compound; space group; functional; result
PtTl2; I4/mcm; r2SCAN meta-GGA; "density 14.80 g/cc; formation energy ΔEcp relative to the most competing phases 25 meV per atom; energy of cohesion 3.39 eV per atom; total DOS at the Fermi energy 0.36 per eV per atom"
LaYOsIr3; R-3m; r2SCAN meta-GGA; "G 56 GPa; modulus of elasticity in tension 152 GPa"